Within r2SCAN+rVV10, the reaction Si-H + NH3 → Si-NH2 + H2 of one molecule with one Si-H bond in silicon (amorphous, hydrogenated, 10 at.% H, cell formula H12Si108) (at one 1.5 Å bond picked for a low transition state, with the attacked Si bonded to H at 1.50, Si at 2.32, Si at 2.36 and Si at 2.37 Å, and the leaving H to 1 Si, in the product) (remark: a learned potential made the glass) is found to have a net charge on the attacked Si by Bader partitioning of 0.96 e and a q_Bader(N of the molecule) of -1.60 e.
An O atom (bonded to 3 In and 1 Ga; 3.26 Å from the defect) at an O vacancy holding one H (charge -1; as H on metal; the missing O was bonded to 2 In and 2 Ga; nearest metals In at 1.8 Å, Ga at 2.0 Å, In at 2.1 Å, Ga at 2.5 Å and Ga at 3.7 Å) in amorphous indium-gallium oxide (1:2 In:Ga) was studied in LAK on r2SCAN geometries (remark: such values missed their lab check; a learned potential made the glass; metals trap two of the electrons, and in HSE06 such forms are almost never as stable as charge +1), where its ¹⁷O quadrupolar coupling constant C_Q equals 2.61 MHz.
Within r2SCAN ΔSCF on r2SCAN+rVV10 geometries, an N atom (bonded to 2 C and Si, and to Mg of the surface) of intact adsorbed SiH3(NMe2) on MgO(100) (clean surface) (0.71 nm⁻² coverage) (remark: its lab check passed, but had no case like this) is found to have a N 1s binding energy (referenced to the vacuum level of the adsorbate-free surface, calibrated to one measured line) of 403.04 eV.
Within HSE06 on r2SCAN geometries, an O atom (bonded to 2 Ga and 1 Zn; 3.24 Å from the defect) at an O vacancy holding one H (charge -1; as H on metal; the missing O was bonded to 3 Ga; nearest metals Ga at 1.6 Å, Ga at 1.7 Å, Ga at 2.1 Å, Ga at 3.4 Å and Ga at 3.5 Å) in amorphous In-Ga-Zn oxide (In:Ga:Zn = 1:4:1) (remark: such values missed their lab check; a learned potential made the glass; metals trap two of the electrons, and in HSE06 such forms are almost never as stable as charge +1; the sign means little, as η is near 1) is found to have a ¹⁷O quadrupolar coupling constant C_Q of 5.47 MHz.
The reaction Al-N + H2 → Al-H + H-N of one molecule with one Al-N bond in Al3O3N in the amorphous state (single typical site, bond length 1.85 Å, target Al coordination: 2 O and 2 N, leaving N coordination: 4 Al, angles to the bond at N: 85°, 107°, 125°) was studied in PBE0-D3(BJ) on r2SCAN+rVV10 geometries (remark: barely checked against measurements; a learned potential made the glass; other bonds change too; probably about 0.2 eV too low, to judge by coupled cluster on molecules; the search is unsure in glasses with a metal; the attacked bond doesn't fully break), where its transition-state energy relative to the gas-phase molecule and pristine glass equals 2.53 eV.
Within r2SCAN+rVV10, the reaction Si-C + CH3OH → Si-OCH3 + H-C of one molecule with one Si-C bond in non-crystalline silicon oxycarbide containing 9 atom % C but no H (simulation cell Si42C10O64) (at one 1.93 Å bond picked as typical, with the attacked Si bonded to 2 O and 2 C, and the leaving C to 4 Si at angles of 109°, 113° and 117° to the bond, with the molecule beside it, before it reacts) (remark: the glass is a bond-switching model; other bonds change too) is found to have a net charge on the attacked Si by Bader partitioning of 2.99 e, a leaving C Bader charge of -2.75 e, a q_Bader(O of the molecule) of -1.29 e and a Bader effective charge of the H atom that undergoes transfer of 0.68 e.
Within LAK on r2SCAN geometries, an O atom (bonded to 3 In at 2.06 to 2.10 Å) in amorphous In-Ga-Zn oxide (In:Ga:Zn = 2:1:2) (defect-free, quenched sample 7) (remark: such values missed their lab check; a learned potential made the glass) is found to have a ¹⁷O quadrupolar coupling constant C_Q of 4.28 MHz.
Within PBE0-D3(BJ)//ωB97X-D3(BJ), gaseous PtMe3(NH2) (name: amidotrimethylplatinum) (remark: not checked against measurements) is found to have an ionisation energy (vertical) of 8.21 eV, an IP_ad of 7.48 eV, an EA_v of 0.35 eV and an electron affinity E(optimized neutral) − E(optimized anion) of 1.44 eV.
CH3OH(ads) → CH3(ads) + OH(ads) on I-covered Mo(110), initial I coverage 6.2 atoms nm⁻² (surface cell area 1.12 nm²) was studied in RPBE//rev-vdW-DF2 (remark: only an estimate, as no saddle converged; the reactant is unbound in this method, so this means little), where its reaction barrier measured from the adsorbed reactant equals 1.08 eV.
Within harmonic transition-state theory on r2SCAN+rVV10//rev-vdW-DF2, the reaction Ir(EtCp)(cod)* → Ir(cyclo[C(CHCH3)CHCHCHCH])(cod)* + H* on Ir(111) precovered with 5.6 CO per nm² (1.61 nm² cell, cod: 1,5-cyclooctadiene) (remark: the same calculation in rev-vdW-DF2 missed its lab check on clean surfaces' barriers; the barrier may be too high, as the path starts above the reactants' lowest state; only an estimate, as no saddle converged; may be too fast, as any rise to the separated fragments isn't counted) is found to have a 200 °C forward rate constant, log10(k/s⁻¹) of 3.3, a 300 °C forward rate constant, log10(k/s⁻¹) of 5.0 and a 400 °C forward rate constant, log10(k/s⁻¹) of 6.2.
Within r2SCAN+rVV10, a C atom (bonded to 2 H, N and C; one of 2 alike) of intact adsorbed trimethyl(pyrrolidino)silane on bare Cu(111) (coverage 0.67 per nm²) is found to have an interatomic distance between bonded C and H atoms of 1.10 Å, an interatomic distance between bonded C and N atoms of 1.51 Å, a C-C bond distance of 1.52 Å and a height above the topmost non-hydrogen atom of the adsorbate-free surface of 3.0 Å.
Within r2SCAN+rVV10, the reaction WF6 → WF5* + F* (dissociative adsorption) on TiN(100) surface, no adsorbates or surface termination groups (1.16 nm² surface cell) (remark: not checked against measurements; its electronic state is in doubt) is found to have an adsorption energy of the reactant before it reacts (negative values mean binding) of -3.66 eV.
Within ωB97X-D3(BJ), the product complex of the gas-phase protolysis Co(acac)2 + HI → Co(acac)I + Hacac (quartet; Hacac: acetylacetone (enol), acac: acetylacetonate) is found to have an entropy relative to the separated reactants at 298 K and 1 bar of -127.4 J/(mol K), a Hirshfeld fragment charge (first reactant) of 0.19 e and a net spin population on the first reactant fragment of 2.90.
Within r²SCAN, an O atom (bonded to 1 In and 3 Ga; 2.92 Å from the defect) at an O vacancy (charge 0; the missing O was bonded to 1 In, 1 Ga and 2 Zn; nearest metals Ga at 1.3 Å, Zn at 1.8 Å, Zn at 1.9 Å, In at 2.4 Å and In at 3.3 Å) in amorphous In-Ga-Zn-O (In:Ga:Zn = 2:3:1) (remark: such values missed their lab check; a learned potential made the glass) is found to have a ¹⁷O quadrupolar coupling constant C_Q of -2.51 MHz and an EFG asymmetry parameter η of 0.83.
An O atom (bonded to 3 In; to 3 In and 1 Zn without the defect; 2.93 Å from the defect) at an O vacancy with one H 3.7 Å away (charge +1; as H on metal; the missing O was bonded to 3 In and 2 Zn; the metals nearest to the vacant site are Zn at 2.2 Å, In at 2.2 Å, In at 2.3 Å, In at 2.5 Å and Zn at 2.5 Å) in amorphous In-Ga-Zn-O (In:Ga:Zn = 2:1:3) was studied in HSE06 on r2SCAN geometries (remark: such values missed their lab check; a learned potential made the glass), where its ¹⁷O quadrupolar coupling constant C_Q equals 5.32 MHz.
Within r2SCAN+rVV10, AlEt3 adsorbed on bare bixbyite Y2O3(111) (coverage 0.52 per nm², intact) is found to have a deformation energy of the substrate of 0.38 eV, an E(adsorbate in adsorbed geometry) − E(relaxed free adsorbate) of 0.79 eV, an adsorbate-surface interaction energy relative to the deformed fragments of -4.48 eV and an Ec^nl contribution to E_ads of -0.61 eV.
A tantalum-on-aluminum substitution in alpha-Al2O3 (spin-polarized, total moment 3 μB at charge state -1 and 2 μB at charge state -2) was studied in DD-r2SCAN (remark: such values missed their lab check), where its Franck-Condon photoionization energy for electron release from charge -2 equals 3.55 eV and its vertical PL energy, valence band hole captured by the defect at q = -2 equals 6.60 eV.
Within PW6B95-D3(BJ)//ωB97X-D3(BJ), the prereaction complex for the ligand exchange WH3F3(g) + BH3(g) → WH4F2(g) + BH2F(g) (multiplicity = 1) (remark: not checked against measurements) is found to have a ΔH_298 with respect to the isolated reactants of -104.7 kJ mol⁻¹.
gaseous Ni(NMe2)2 (name: bis(dimethylamido)nickel) was studied in CCSD(T)//ωB97X-D3(BJ) (remark: not checked against measurements; a ground state's spin is unsure), where its ionisation energy (vertical) equals 6.84 eV, its IP_ad equals 6.78 eV, its EA_v equals 1.44 eV and its electron affinity E(optimized neutral) − E(optimized anion) equals 1.53 eV.
Within RPBE//rev-vdW-DF2, the reaction Al(CH3)2Cl* → Al(CH3)2* + Cl* on Al-terminated RuAl(100) precovered with 6.5 CH3 per nm² (surface cell area 1.07 nm²) (remark: an adsorbed state may be short-lived; the saddle has no imaginary mode on a rigid slab; the layer rearranges into a higher form than its reference, and a lower one may exist; the reactant is unbound in this method, so this means little) is found to have a reaction barrier measured from the adsorbed reactant of 2.46 eV.
Within harmonic transition-state theory on optB88-vdW//rev-vdW-DF2, the reaction Si3H8* + F* → SiH3SiH2SiH2* + HF* on Si-terminated NbSi2(10-12) precovered with 16.3 F per nm² (1.53 nm² cell) (remark: the same calculation in rev-vdW-DF2 missed its lab check on clean surfaces' barriers; the surface itself rearranges; the layer rearranges into a lower form than its reference; it may split as it lands; the layer rearranges into a higher form than its reference, and a lower one may exist; the layer has a lower arrangement that the search missed; may include a further rebuilding of the surface) is found to have a log10 k_fwd (s⁻¹ per site, unit coverages) at 200 °C of -9.7, a log10 k_fwd (s⁻¹ per site, unit coverages) at 300 °C of -5.9 and a log10 k_fwd (s⁻¹ per site, unit coverages) at 400 °C of -3.2.
Si2H6 adsorbed on Si-terminated PtSi(011) (axes b < a < c) precovered with 3.8 CH3 per nm² (surface cell area 1.58 nm²) was studied in r2SCAN+rVV10//rev-vdW-DF2 (remark: the same calculation in rev-vdW-DF2 missed its lab check on clean surfaces), where its energy of adsorption (negative = exothermic) equals -0.45 eV and its change in adsorption energy relative to the clean surface (positive = weaker binding) equals -0.09 eV.
Within ωB97X-D3(BJ) (ωB97X-V for some structures), the homogeneous gas reaction in which MoF6 and Ga(CH3)3 swap ligands to yield Mo(CH3)F5 and Ga(CH3)2F is found to have an activation entropy ΔS‡ at 298 K and 1 bar for the singlet pathway from isolated reactants of -180.7 J/(mol K) and a zero-point energy correction to the activation enthalpy from separated reactants (singlet pathway) of 8.4 kJ mol⁻¹.
tetragonal (P42/nmc) HfO2 with Y on 3.12% of the cation sites and V on 3.12% of the cation sites (stress-free, one quasi-random Hf30YVO64 cell) was studied in r2SCAN+rVV10 (remark: the tetragonal cell is distorted, and is tetragonal only on average), where its effective coordination of O atoms equals 3.2 and its mean bond distance of O to its bonded neighbours equals 2.108 Å.